DFT results

crystal & space group & method & result \\
\hline
tetragonal Hf$_2$NbC$_2$N & I4mm & r2SCAN meta-GGA & formation energy -1.27 eV atom⁻¹ \\
rhombohedral Ba$_3$GeS$_2$O$_3$ & R3m & DFT (PBEsol) & effective mass of electrons 0.42 m_e \\